Simulation summary

## Si_ad on free-standing ML 2H-WS2
DFT-HSE06 results
remark: such sites, shapes and spins missed their lab check
elevation of the silicon atom above the sheet's outer plane of atoms with charge +1: 1.73 Å
Bader charge of the Si atom in charge state +1: 0.87 e
total magnetic moment (spin only) in charge state 0: 2 Bohr magnetons
nearest-neighbour Si–S distance in charge state 0: 2.22 Å
elevation of the silicon atom above the sheet's outer plane of atoms with charge 0: 2.22 Å
Bader charge of the Si atom in charge state 0: 0.41 e